Simulation summary

- Hf₂Pb [I4/mcm]: DFT-HSE06 heat of formation -0.1 eV per atom
- Rb2Li2ThO4 [C2/m]: DFT-r2SCAN heat of formation -2.5 eV per atom
- LaPd₂Ga [R-3m]: DFT-HSE06 heat of formation -1.0 eV per atom
- Mo₃S₄Se₂ [Cm]: DFT-HSE06 (remark: doubtful: it includes the strain energy of another functional's geometry) heat of formation -0.6 eV per atom
- GaAl₅N₆ [P31m]: DFT-r2SCAN heat of formation -1.5 eV per atom
- LaScZn₂ [Fm-3m]: TPSS heat of formation -0.3 eV per atom
- BeZn₂CdTe₄ [P-42m]: MACE-MPA-0 (machine-learned potential) heat of formation -0.4 eV per atom
- Ti₂WIn [P4/mmm]: optB88-vdW heat of formation -0.2 eV per atom